DFT results

Y2Se2Te [Immm] / PBEsol / G_VRH: 22.52 GPa / E_VRH: 57.12 GPa / Hill-averaged Poisson ratio: 0.268 / polycrystalline longitudinal elastic wave velocity v_l: 3.776 km/s / shear sound speed (polycrystalline): 2.125 km/s / Debye temperature Θ_D from the average sound velocity: 224.4 K
ordered Zr₀.₅Ti₁.₅CuAu₃ [#107] / PET-OMat-S (machine-learned potential) / G_VRH: 41.57 GPa / E_VRH: 113.7 GPa / highest phonon frequency at q = 0 for the cell used in the calculation: 238.2 cm-1 / Zr₂CuAu₃–Ti₂CuAu₃ mixing energy (P4mm endmembers as reference): 10.99 meV/atom / Hill-averaged Poisson ratio: 0.367 / polycrystalline longitudinal elastic wave velocity v_l: 3.948 km/s
InV₂ [#139] / PET-OMat-S (machine-learned potential) / G_VRH: 78.83 GPa / E_VRH: 195.9 GPa / Hill-averaged Poisson ratio: 0.242 / polycrystalline longitudinal elastic wave velocity v_l: 5.605 km/s / shear sound speed (polycrystalline): 3.268 km/s / Debye temperature Θ_D from the average sound velocity: 426.1 K
SnFe₅ [#164] / PET-OMat-S (machine-learned potential) / G_VRH: 51.24 GPa / E_VRH: 134.8 GPa / single-crystal elastic constant C11: 227.2 GPa / single-crystal elastic constant C12: 86.28 GPa / single-crystal elastic constant C13: 60.32 GPa / single-crystal elastic constant C33: 230.3 GPa